First-principles data

Q: What does HSE06 give for a neutral Co vacancy in SrCo6S8 (space group R-3) (30-atom cell) (remark: doubtful: the average over energy may be far from the value at the Fermi level itself, and can even change the other way)?
A: The electronic density of states near the Fermi level (within about 0.4 eV) is 0.198 states/eV per atom.

Task: estimate the HISS result for monoclinic Sr2YO3 (space group #12).
Answer: electronic density of states near the Fermi level (within about 0.4 eV) 0.200 states/eV per atom